1. As2 Br2 Na3 P1 (Fmm2, no. 42): r2SCAN+rVV10 calculated minimum vertical band gap 1.021 eV
2. Ca1 Ni5 (P6/mmm, no. 191): CHGNet 0.3.0 (machine-learned potential) mean atomic volume 13.6 Å3/atom
3. wurtzite gallium antimonide (P63mc, no. 186): PBEsol lowest zone-center optical phonon frequency (negative if imaginary) 35.87 cm⁻¹
4. HfTaSSe3, sheet, +0.8% biaxial strain in its plane: PBEsol (remark: doubtful) electron work function 5.00 eV
5. Y3Al2GaO9 (P-3m1): MACE-MPA-0 (machine-learned potential) enthalpy of formation -3.08 eV per atom
6. C2 Hf1 Ta3 (P63/mmc, no. 194): PBEsol DOS within ~0.4 eV of EF 0.583 states/eV per atom
7. Fe1 H1 Se2 (Pnnm, no. 58), +0.8% (001) biaxial strain: PET-OMat-S (machine-learned potential) strain energy per atom 1.244 meV atom⁻¹, mean in-plane stress σ∥ (positive = tensile) 1.712 GPa
8. C1 Ru1 Zr1 (P-62m, no. 189), -2.4% (11-20) biaxial strain: BLYP DOS within ~0.2 eV of EF 0.531 states/eV per atom, strain energy per atom 18.38 meV atom⁻¹, mean in-plane stress σ∥ (positive = tensile) -9.002 GPa
9. S4 Sn1 V1, isolated sheet: PBEsol total magnetic moment per atom 0.11 μB/atom
10. ordered Na0.5Li2.5As (P3m1, no. 156): PET-OMat-S+D3(BJ) (machine-learned potential) G_Hill 30.58 GPa, VRH-averaged elastic modulus E 71.77 GPa, single-crystal elastic constant C11 90.31 GPa, single-crystal elastic constant C12 15.62 GPa, single-crystal elastic constant C13 10.15 GPa, single-crystal elastic constant C33 78.65 GPa
11. Ta2V2CN3 (C2/m): PBEsol DOS within ~0.2 eV of EF 0.442 states/eV per atom
12. ordered ZnS0.5Se0.5 (P3m1, no. 156), (0001) in-plane biaxial strain of +3%, no out-of-plane cell relaxation: HSE06 calculated energy band gap 2.25 eV
13. Ag1 Cu2 Sb1 (F-43m, no. 216), pressurized to 2 GPa: PET-MAD-S 1.6 (machine-learned potential) (remark: without LO-TO splitting) top zone-centre optical mode 133 cm⁻¹
14. Al1 La1 O4 Pb1 (I4mm, no. 107): SevenNet-l3i5 (machine-learned potential) G_Hill 46.87 GPa, VRH-averaged elastic modulus E 126.4 GPa, single-crystal elastic constant C11 220.8 GPa, single-crystal elastic constant C12 94.14 GPa, single-crystal elastic constant C13 112.7 GPa, single-crystal elastic constant C33 175.8 GPa
15. Hf2 Rh3 Zn3 (P4mm, no. 99), +0.5% (001) biaxial strain: PBE DOS within ~0.2 eV of EF 0.461 states/eV per atom, strain energy per atom 0.488 meV atom⁻¹, mean in-plane stress σ∥ (positive = tensile) 0.862 GPa
16. Se2 Ta1 Te2 Y1 (P-6m2, no. 187): r2SCAN+SOC (remark: doubtful: it includes the strain energy of another functional's geometry) enthalpy of formation -0.85 eV per atom
17. Cu2ReMoO6 (R-3): PBEsol+U calculated energy band gap 0.00 eV
18. CuBiTe2 (R3m): LDA lowest zone-center optical phonon frequency (negative if imaginary) 15.12 cm⁻¹
19. ZrS2 (zirconium disulfide), isolated sheet, uniaxial strain of +0.75% parallel to the shortest primitive vector: PET-MAD-S 1.6 (machine-learned potential) strain energy per atom 0.469 meV atom⁻¹, σ2D (uniaxial, tensile positive) 0.524 N/m
20. H2 O3 Se1 (P1, no. 1): vdW-DF-cx average electron effective mass 1.13 m_e
21. F1 Hf1 N1 (F-43m, no. 216): r2SCAN bulk modulus B0 236 GPa
22. zinc-blende silicon carbide, [001] axis strained uniaxially by -1.5%: MEAM (force field) lowest zone-center optical phonon frequency (negative if imaginary) 1143 cm⁻¹
23. Hf2 S3 Se3 Zr1 (P3m1, no. 156), -1.5% (0001) biaxial strain: r2SCAN+D3(BJ) unit-cell parameter a 3.640 angstrom, lattice constant c 18.20 angstrom, density 6.212 g/cm3, average nearest-neighbor distance ⟨dNN⟩ 2.589 angstrom, shortest bond length from Hf to its first coordination sphere 2.526 angstrom, distance from hafnium to the furthest atom in its first coordination sphere 2.652 angstrom
24. YNbO4 (yttrium niobate) (Cmmm, no. 65): PBE hole conductivity effective mass (directional harmonic mean) 2.445 m_e